DFT results

At the Boltzmann equation in r2SCAN+rVV10, with Hg's mass set to 112.4 level, HgZn2Se3 [Cc] (temperature: 300, mass of: Hg, mass: 112.4) shows a r2SCAN Boltzmann-transport lattice thermal conductivity κ_lat at 300 K, averaged over x, y and z, with the mass of one element artificially changed of 1.91 W/m·K, a lattice thermal conductivity along the most conductive direction at 300 K (BTE, r2SCAN, atomic mass of one element changed) of 2.07 W/m·K, a smallest principal component of the lattice thermal conductivity tensor at 300 K from the Boltzmann transport equation with r²SCAN and a modified mass for one element of 1.65 W/m·K, a lattice thermal conductivity anisotropy κ_max/κ_min at 300 K with one element's mass changed (BTE, r2SCAN) of 1.26, a direction-averaged κL at 300 K without isotope scattering (r2SCAN phonon BTE, modified atomic mass for one element) of 1.92 W/m·K and an average frequency-normalised phonon broadening at 300 K from Boltzmann transport in r2SCAN with a modified mass for one element of 3.47 %.
According to Boltzmann equation in r2SCAN+rVV10, with In's mass set to 60, In2AlN3 [Cmc21] (temperature: 300, mass of: In, mass: 60.0) has a r2SCAN Boltzmann-transport lattice thermal conductivity κ_lat at 300 K, averaged over x, y and z, with the mass of one element artificially changed of 62.80 W/m·K, a lattice thermal conductivity along the most conductive direction at 300 K (BTE, r2SCAN, atomic mass of one element changed) of 65.87 W/m·K, a smallest principal component of the lattice thermal conductivity tensor at 300 K from the Boltzmann transport equation with r²SCAN and a modified mass for one element of 57.44 W/m·K, a lattice thermal conductivity anisotropy κ_max/κ_min at 300 K with one element's mass changed (BTE, r2SCAN) of 1.15, a direction-averaged κL at 300 K without isotope scattering (r2SCAN phonon BTE, modified atomic mass for one element) of 62.99 W/m·K and an average frequency-normalised phonon broadening at 300 K from Boltzmann transport in r2SCAN with a modified mass for one element of 0.38 %.
According to Boltzmann equation in r2SCAN, with Nb's mass set to 50.9, Ca5NbN5 [Pbcm] (temperature: 300, mass of: Nb, mass: 50.9) has a r2SCAN Boltzmann-transport lattice thermal conductivity κ_lat at 300 K, averaged over x, y and z, with the mass of one element artificially changed of 4.46 W/m·K, a lattice thermal conductivity along the most conductive direction at 300 K (BTE, r2SCAN, atomic mass of one element changed) of 5.46 W/m·K, a smallest principal component of the lattice thermal conductivity tensor at 300 K from the Boltzmann transport equation with r²SCAN and a modified mass for one element of 3.78 W/m·K, a lattice thermal conductivity anisotropy κ_max/κ_min at 300 K with one element's mass changed (BTE, r2SCAN) of 1.45, a direction-averaged κL at 300 K without isotope scattering (r2SCAN phonon BTE, modified atomic mass for one element) of 4.53 W/m·K and an average frequency-normalised phonon broadening at 300 K from Boltzmann transport in r2SCAN with a modified mass for one element of 1.85 %.
At the Boltzmann equation in r2SCAN+D4, with Al's mass set to 69.7 level, AlSe [R3m] (temperature: 300, mass of: Al, mass: 69.7) shows a r2SCAN Boltzmann-transport lattice thermal conductivity κ_lat at 300 K, averaged over x, y and z, with the mass of one element artificially changed of 18.87 W/m·K, a lattice thermal conductivity along the most conductive direction at 300 K (BTE, r2SCAN, atomic mass of one element changed) of 27.53 W/m·K, a smallest principal component of the lattice thermal conductivity tensor at 300 K from the Boltzmann transport equation with r²SCAN and a modified mass for one element of 1.55 W/m·K, a lattice thermal conductivity anisotropy κ_max/κ_min at 300 K with one element's mass changed (BTE, r2SCAN) of 17.80, a direction-averaged κL at 300 K without isotope scattering (r2SCAN phonon BTE, modified atomic mass for one element) of 19.65 W/m·K and an average frequency-normalised phonon broadening at 300 K from Boltzmann transport in r2SCAN with a modified mass for one element of 0.66 %.
According to Boltzmann equation in r2SCAN, with P's mass set to 74.9, tetragonal Be1 P4 Si2 Zn1 [I-4] (temperature: 300, grain: 20, mass of: P, mass: 74.9) has a r2SCAN Boltzmann-transport lattice thermal conductivity κ_lat at 300 K, averaged over x, y and z, with the mass of one element artificially changed of 49.02 W/m·K, a lattice thermal conductivity along the most conductive direction at 300 K (BTE, r2SCAN, atomic mass of one element changed) of 49.73 W/m·K, a smallest principal component of the lattice thermal conductivity tensor at 300 K from the Boltzmann transport equation with r²SCAN and a modified mass for one element of 47.61 W/m·K, a lattice thermal conductivity anisotropy κ_max/κ_min at 300 K with one element's mass changed (BTE, r2SCAN) of 1.04, a direction-averaged κL at 300 K without isotope scattering (r2SCAN phonon BTE, modified atomic mass for one element) of 51.09 W/m·K and an average frequency-normalised phonon broadening at 300 K from Boltzmann transport in r2SCAN with a modified mass for one element of 0.37 %.
According to Boltzmann equation in r2SCAN, with Ra's mass set to 137.3, monoclinic radium scandium fluoride RaSc2F8 [C2/m] (temperature: 300, mass of: Ra, mass: 137.3) has a r2SCAN Boltzmann-transport lattice thermal conductivity κ_lat at 300 K, averaged over x, y and z, with the mass of one element artificially changed of 2.80 W/m·K, a lattice thermal conductivity along the most conductive direction at 300 K (BTE, r2SCAN, atomic mass of one element changed) of 3.19 W/m·K, a smallest principal component of the lattice thermal conductivity tensor at 300 K from the Boltzmann transport equation with r²SCAN and a modified mass for one element of 2.43 W/m·K, a lattice thermal conductivity anisotropy κ_max/κ_min at 300 K with one element's mass changed (BTE, r2SCAN) of 1.31, a direction-averaged κL at 300 K without isotope scattering (r2SCAN phonon BTE, modified atomic mass for one element) of 2.80 W/m·K and an average frequency-normalised phonon broadening at 300 K from Boltzmann transport in r2SCAN with a modified mass for one element of 4.80 %.
According to Boltzmann equation in r2SCAN+rVV10, with Mg's mass set to 112.4, monoclinic Mg3 Se1 Te2 [Cc] (temperature: 300, mass of: Mg, mass: 112.4) has a r2SCAN Boltzmann-transport lattice thermal conductivity κ_lat at 300 K, averaged over x, y and z, with the mass of one element artificially changed of 5.81 W/m·K, a lattice thermal conductivity along the most conductive direction at 300 K (BTE, r2SCAN, atomic mass of one element changed) of 6.17 W/m·K, a smallest principal component of the lattice thermal conductivity tensor at 300 K from the Boltzmann transport equation with r²SCAN and a modified mass for one element of 5.45 W/m·K, a lattice thermal conductivity anisotropy κ_max/κ_min at 300 K with one element's mass changed (BTE, r2SCAN) of 1.13, a direction-averaged κL at 300 K without isotope scattering (r2SCAN phonon BTE, modified atomic mass for one element) of 5.96 W/m·K and an average frequency-normalised phonon broadening at 300 K from Boltzmann transport in r2SCAN with a modified mass for one element of 1.24 %.
According to Boltzmann equation in r2SCAN, with Be's mass set to 40, BeTe [F-43m] (temperature: 300, mass of: Be, mass: 40.0) has a r2SCAN Boltzmann-transport lattice thermal conductivity κ_lat at 300 K, averaged over x, y and z, with the mass of one element artificially changed of 47.64 W/m·K, a lattice thermal conductivity along the most conductive direction at 300 K (BTE, r2SCAN, atomic mass of one element changed) of 47.64 W/m·K, a smallest principal component of the lattice thermal conductivity tensor at 300 K from the Boltzmann transport equation with r²SCAN and a modified mass for one element of 47.64 W/m·K, a lattice thermal conductivity anisotropy κ_max/κ_min at 300 K with one element's mass changed (BTE, r2SCAN) of 1.00, a direction-averaged κL at 300 K without isotope scattering (r2SCAN phonon BTE, modified atomic mass for one element) of 52.12 W/m·K and an average frequency-normalised phonon broadening at 300 K from Boltzmann transport in r2SCAN with a modified mass for one element of 0.39 %.